Within PBEsol, Ba2AgCu(010) (P2_1/m) (9.3 Å thick layer) is found to have a surface energy γ of 0.54 J m-2.
Within PBEsol, NbVB(001) (I4/mmm) (13.0 Å thick layer) is found to have a surface energy γ of 3.34 J m-2.
Within r2SCAN+rVV10, ordered Cd0.5Hg0.5S(010) (Pmc2_1) (14.3 Å thick layer) is found to have a surface energy γ of 0.35 J m-2.
ReB2-type tungsten diboride(10-10) (10.1 Å thick layer) was studied in WC (remark: doubtful: it includes the strain energy of another functional's geometry), where its surface energy γ equals 3.39 J m-2.
Rb2Pt3S4(110) (Fmmm) (11.0 Å thick layer) was studied in r2SCAN, where its surface energy γ equals 0.93 J m-2.
Within r2SCAN, Ti3VCN3(11-20) (R3m) (7.4 Å thick layer) is found to have a surface energy γ of 3.00 J m-2.
Within PET-MAD-S 1.6 (machine-learned potential), Rb2TaF2Br4(110) (C2/m) (17.8 Å thick layer) is found to have a surface energy γ of 0.08 J m-2.
Within r2SCAN, ordered Mg0.2Cd0.2Hg0.6S(11-20) (R3m) (8.3 Å thick layer) is found to have a surface energy γ of 0.35 J m-2.